Simulation summary

DFT-r2SCAN predicts that an O atom (bonded to 2 In, 1 Ga and 1 Zn; 2.67 Å from the defect) at interstitial H (charge -1; as H on metal; nearest metals Zn at 1.6 Å, In at 1.9 Å, Zn at 2.6 Å, Ga at 3.0 Å and In at 3.3 Å) in InGaZnO4 in the amorphous state (remark: not checked against measurements; a learned potential made the glass; usually not the lowest form at this charge; without the cell's charged background, about 0.2 eV higher per unit of positive charge; with the core hole its sign may differ) has an initial-state O 1s core-level binding energy shift relative to the O average in the defect-free film of -0.04 eV and an initial-state ΔBE(O 1s) vs. the same atom without the defect of -0.37 eV.